{"compound": "vacant O site in amorphous InGaZnO4 (270 K/ps quench)", "system": "S1 (168-atom structural model)", "method": "HSE06 (relaxed in HSE06)", "remark": "a learned potential made the glass; not checked against measurements; the highest saddle's energy is only estimated; corrected for the glass's own relaxation", "Em (long-range, from the deepest site), q = +2 [eV]": 1.65}